Calculated properties

PBEsol on rescaled r²SCAN geometries gives a free-standing 5.1 nm thick (0001) film of Ti (P63/mmc) (22 atomic layers, 300 K, current along [1-100]) (remark: not checked against measurements; functionals differ widely on its moments) a G_ball/W (ΔEF = -0.2 eV) of 39.5 G₀/nm, a G_ball/W (ΔEF = -0.1 eV) of 40.8 G₀/nm, a G_ball/W (ΔEF = +0.1 eV) of 52.2 G₀/nm and a G_ball/W (ΔEF = +0.2 eV) of 67.9 G₀/nm. RPBE on rescaled r²SCAN geometries predicts that a free-standing 1.79 nm thick (100) film of TaC (Fm-3m) (8 atomic layers, 300 K, current along [001]) (remark: not checked against measurements) has a ballistic conductance divided by width (Gb/W) of 21.7 G₀/nm, a ballistic electrical conductance divided by cross-section area of 0.935 ×10¹⁵ S/m², a ballistic conductance per area normalized to the bulk value of 1.01 and a relative conductivity σ/σ_bulk (constant-τ approximation, same τ for both) of 0.836. r²SCAN predicts that a free-standing 0.22 nm thick (110) film of Os2Al3 (I4/mmm) (1 atomic layer, 300 K, current along [1-10]) (remark: not checked against measurements; magnetic here, unlike the bulk, perhaps spuriously) has a ballistic conductance divided by width (Gb/W) of 3.25 G₀/nm, a ballistic electrical conductance divided by cross-section area of 1.15 ×10¹⁵ S/m², a ballistic conductance per area normalized to the bulk value of 2.05, a relative conductivity σ/σ_bulk (constant-τ approximation, same τ for both) of 2.24 and a majority-spin fraction of the ballistic conductance of 42 %. PBEsol + non-self-consistent spin-orbit coupling on rescaled r²SCAN geometries gives a freestanding 5.05-nm-thick (110)-oriented thin film of RhAl (Pm-3m) (24 atomic layers, 300 K, current along [1-10]) (remark: not checked against measurements) a ballistic conductance divided by width (Gb/W) of 24.4 G₀/nm, a ballistic electrical conductance divided by cross-section area of 0.374 ×10¹⁵ S/m², a ballistic conductance per area normalized to the bulk value of 0.888 and a relative conductivity σ/σ_bulk (constant-τ approximation, same τ for both) of 0.745. RPBE on rescaled r²SCAN geometries predicts that a freestanding 1.1-nm-thick (111)-oriented thin film of OsSi (Pm-3m) (13 atomic layers, both faces Si-terminated, 300 K, current along [1-21]) (remark: not checked against measurements) has a ballistic conductance divided by width (Gb/W) of 8.45 G₀/nm, a ballistic electrical conductance divided by cross-section area of 0.588 ×10¹⁵ S/m², a ballistic conductance per area normalized to the bulk value of 1.21 and a relative conductivity σ/σ_bulk (constant-τ approximation, same τ for both) of 0.838. r²SCAN predicts that a freestanding 1.94-nm-thick (001)-oriented thin film of Al3Zr (I4/mmm) (D023 structure, 13 atomic layers, both faces Al-terminated and cut 2.14 Å above the next Al/Zr layer, 300 K, current along [010]) (remark: not checked against measurements) has a ballistic conductance divided by width (Gb/W) of 12.4 G₀/nm, a ballistic electrical conductance divided by cross-section area of 0.497 ×10¹⁵ S/m², a ballistic conductance per area normalized to the bulk value of 1.14 and a relative conductivity σ/σ_bulk (constant-τ approximation, same τ for both) of 1.03. r²SCAN gives a free-standing 0.64 nm thick (100) film of W2N (I41/amd) (3 atomic layers, 300 K, current along [001]) (remark: not checked against measurements) a G_ball/W (ΔEF = -0.2 eV) of 4.02 G₀/nm, a G_ball/W (ΔEF = -0.1 eV) of 4.62 G₀/nm, a G_ball/W (ΔEF = +0.1 eV) of 3.53 G₀/nm and a G_ball/W (ΔEF = +0.2 eV) of 4.18 G₀/nm. r²SCAN predicts that a freestanding 0.65-nm-thick (0001)-oriented thin film of Os (P63/mmc) (3 atomic layers, with 7.7 F atoms/nm² adsorbed in an ordered layer on the top face, 300 K, current along [1-100]) (remark: not checked against measurements) has a G_ball/W (ΔEF = -0.2 eV) of 9.42 G₀/nm, a G_ball/W (ΔEF = -0.1 eV) of 9.10 G₀/nm, a G_ball/W (ΔEF = +0.1 eV) of 9.61 G₀/nm and a G_ball/W (ΔEF = +0.2 eV) of 9.81 G₀/nm. r²SCAN gives a freestanding 2.27-nm-thick (110)-oriented thin film of MoSi2 (I4/mmm) (10 atomic layers, 300 K, current along [1-10]) (remark: not checked against measurements) a G_ball/W (ΔEF = -0.2 eV) of 4.34 G₀/nm, a G_ball/W (ΔEF = -0.1 eV) of 4.38 G₀/nm, a G_ball/W (ΔEF = +0.1 eV) of 10.1 G₀/nm and a G_ball/W (ΔEF = +0.2 eV) of 9.98 G₀/nm. PBEsol + non-self-consistent spin-orbit coupling gives a free-standing 0.68 nm thick (111) film of Pt (Fm-3m) (3 atomic layers, with 7.5 H atoms/nm² adsorbed in an ordered layer on the top face, 300 K, current along [10-1]) (remark: not checked against measurements) a ballistic conductance divided by width (Gb/W) of 11.3 G₀/nm, a ballistic electrical conductance divided by cross-section area of 1.29 ×10¹⁵ S/m², a ballistic conductance per area normalized to the bulk value of 0.731, a relative conductivity σ/σ_bulk (constant-τ approximation, same τ for both) of 0.575 and a ballistic conductance normalised by that of the bare film for the same transport direction of 0.805. PBEsol on rescaled r²SCAN geometries predicts that a freestanding 0.66-nm-thick (100)-oriented thin film of TaN (Fm-3m) (3 atomic layers, 300 K, current along [011]) (remark: not checked against measurements) has a ballistic conductance divided by width (Gb/W) of 15.2 G₀/nm, a ballistic electrical conductance divided by cross-section area of 1.80 ×10¹⁵ S/m², a ballistic conductance per area normalized to the bulk value of 1.08 and a relative conductivity σ/σ_bulk (constant-τ approximation, same τ for both) of 0.773. r²SCAN predicts that a free-standing 0.67 nm thick (100) film of NbP (I41md) (4 atomic layers, with 2.6 N atoms/nm² adsorbed in an ordered layer on the top face, 300 K, current along [010]) (remark: not checked against measurements; magnetic here, unlike the bulk, perhaps spuriously; functionals differ widely on its moments) has a ballistic conductance divided by width (Gb/W) of 3.03 G₀/nm, a ballistic electrical conductance divided by cross-section area of 0.350 ×10¹⁵ S/m², a ballistic conductance per area normalized to the bulk value of 5.81, a relative conductivity σ/σ_bulk (constant-τ approximation, same τ for both) of 2.54, a majority-spin fraction of the ballistic conductance of 40 % and a ballistic conductance normalised by that of the bare film for the same transport direction of 0.741. RPBE on rescaled r²SCAN geometries predicts that a freestanding 0.87-nm-thick (111)-oriented thin film of TiSi2 (Fddd) (with a the shortest axis and c the longest, 14 atomic layers, both faces Si-terminated and cut 0.28 Å above the next Si layer, with 4.4 Cl atoms/nm² adsorbed in an ordered layer on the top face, 300 K, current along [10-1]) (remark: not checked against measurements) has a ballistic conductance divided by width (Gb/W) of 4.22 G₀/nm, a ballistic electrical conductance divided by cross-section area of 0.373 ×10¹⁵ S/m², a ballistic conductance per area normalized to the bulk value of 0.648 and a relative conductivity σ/σ_bulk (constant-τ approximation, same τ for both) of 0.356. r²SCAN gives a free-standing 0.44 nm thick (10-10) film of Ta2N (P-3m1) (5 atomic layers, both faces Ta-terminated and cut 0.89 Å above the next Ta layer, 300 K, current along [1-210]) (remark: not checked against measurements) a ballistic conductance divided by width (Gb/W) of 6.61 G₀/nm, a ballistic electrical conductance divided by cross-section area of 1.15 ×10¹⁵ S/m², a ballistic conductance per area normalized to the bulk value of 1.64 and a relative conductivity σ/σ_bulk (constant-τ approximation, same τ for both) of 1.16. PBEsol on rescaled r²SCAN geometries gives a freestanding 0.39-nm-thick (111)-oriented thin film of HfN (Fm-3m) (3 atomic layers, both faces Hf-terminated, 300 K, current along [10-1]) (remark: not checked against measurements) a ballistic conductance divided by width (Gb/W) of 7.21 G₀/nm, a ballistic electrical conductance divided by cross-section area of 1.44 ×10¹⁵ S/m², a ballistic conductance per area normalized to the bulk value of 1.23, a relative conductivity σ/σ_bulk (constant-τ approximation, same τ for both) of 0.503 and a majority-spin fraction of the ballistic conductance of 40 %. RPBE on rescaled r²SCAN geometries gives a freestanding 0.76-nm-thick (111)-oriented thin film of CoSi (P213) (12 atomic layers, unlike faces with the top one Co-terminated and cut 0.71 Å above the next Si layer, with 3 N atoms/nm² adsorbed in an ordered layer on the top face, 300 K, current along [10-1]) (remark: not checked against measurements; functionals differ widely on its moments) a ballistic conductance divided by width (Gb/W) of 1.93 G₀/nm, a ballistic electrical conductance divided by cross-section area of 0.194 ×10¹⁵ S/m², a ballistic conductance per area normalized to the bulk value of 2.57, a relative conductivity σ/σ_bulk (constant-τ approximation, same τ for both) of 1.79, a majority-spin fraction of the ballistic conductance of 49 % and a ballistic conductance normalised by that of the bare film for the same transport direction of 0.724.